Within B3LYP-D4/C-PCM, the first intermediate in the cleavage of the Ge–Si bond of the SiGe cluster model Ge(OH)F2-SiH3 by HF2⁻ in water (3 further explicit waters, etchant at 1 mol/L, associative path; at this point: adduct) is found to have a Ge-Si distance (bond to the leaving group) of 2.390 Å. Within B3LYP-D4/C-PCM, Ge-Si hydrolysis TS in water, GeH2(SiH3)-SiH3 cluster model of SiGe (2 further explicit waters, in pure water, direct path with no adduct; at this point: Ge-O forms, Ge-Si breaks and H transfer) is found to have a Ge-Si distance (bond to the leaving group) of 3.048 Å, a magnitude of the imaginary frequency of 173 cm-1, a Ge-O distance (forming bond) of 2.004 Å and an angle between the forming bond and the bond to the leaving group of 77 degrees.